DFT results

Q: What does transition-state theory on r2SCAN+rVV10 give for MoCl5 adsorbed on a full inhibitor layer of 3-hexyne (bound by hexyne + H* → C6H11*; 2.8 per nm²) on wurtzite-type CoO(0001) surface with a bridging OH coverage of 5.7 nm⁻² (model of the native oxide of Co) (1.40 nm² cell, gas at 10 Pa) (remark: not checked against measurements; the adsorbed precursor is ionized, so this holds only at about one per cell; with estimated vibrations)?
A: The log10(equilibrium coverage) of the molecularly adsorbed species at 400 °C, as a fraction of sites and with reactions neglected is -5.0.